Computed values

| crystal | space group | method | remark | formation energy [eV atom⁻¹] |
|---|---|---|---|---|
| HfSnGe2O8 | I-4, no. 82 | DFT (PBEsol) | - | -2.2 |
| ZrW2Mo2C5 | P3m1, no. 156 | DFT (PBEsol) | - | -0.2 |
| HfTi2VN4 | P3m1, no. 156 | DFT (LDA) | - | -1.9 |
| PtNiAl2 | Fm-3m, no. 225 | hybrid DFT (HSE06) | doubtful: it includes the strain energy of another functional's geometry | -0.9 |
| SrGe2Te3 | P-3m1 | DFT (PBEsol) | - | -0.6 |
| NbZn2Ga | P4/mmm | hybrid DFT (HSE06) | - | -0.3 |
| ZrMo3CN3 | Amm2 | DFT (PBEsol) | - | -0.6 |
| CaPd2Sn | P4/mmm, no. 123 | DFT (LDA) | - | -0.7 |
| Ca3AgGa2 | P4/mmm, no. 123 | hybrid DFT (HSE06) | - | -0.4 |
| WSe4 | P4/mcc, no. 124 | MACE-MPA-0 (machine-learned potential) | - | -0.2 |
| SrIn2H2 | P-3m1 | DFT (PBEsol) | - | -0.3 |
| Al3NP2 | Imm2 | DFT (r2SCAN) | - | -0.9 |